Crystal & System & Functional & Remark & Log10 of the net rate per site in s⁻¹, ignoring competing reactions (150 °C) & Log10 of the net rate per site in s⁻¹, ignoring competing reactions (250 °C) & Log10 of the net rate per site in s⁻¹, ignoring competing reactions (350 °C) \\
\hline
non-crystalline SiO$_2$ with 4.1 surface OH groups per square nanometer & reaction O-H* + RuCpEt(CO)2 → O-Ru(C5H5)(CO)2* + C2H6 (RuCpEt(CO)2 = dicarbonyl(cyclopentadienyl)(ethyl)ruthenium) at a full inhibitor layer of (dimethylamino)trimethylsilane (bound by SiMe3(NMe2) + H* → SiC3H9* + C2H7N; 2.8 per nm²), 1.45 nm² cell, gas at 10 Pa & transition-state theory on rev-vdW-DF2//r2SCAN+rVV10 & not checked against measurements; from a constrained structure, not a true saddle; one patch of a glass that a learned potential made; the final products' energy is unknown; the slab has a lower form; with estimated vibrations & -41.9 & -34.1 & -28.8 \\